r²SCAN gives a (10-10) film of BaCa3Pd (about 14 Å thick (on the ordered crystal's own axes), with La for the outermost Ba) an average DOS within approximately ±0.2 eV of the Fermi level of 1.060 states/eV per atom.

r²SCAN gives the (110) surface of rock-salt GaN (Fm-3m) (10.5 Å film) a surface energy per unit area of 2.10 J m⁻².

HSE06 predicts that Si substituting for Al (next to 4 N) in Al5N4As (Cm) (1 in 15) has a substitution energy of 1.61 eV.

r²SCAN+D4 predicts that potassium hexafluoroarsenate (010) (C2/m) (7.7-Å-thick slab) has an E_vac − E_VBM of 10.10 eV.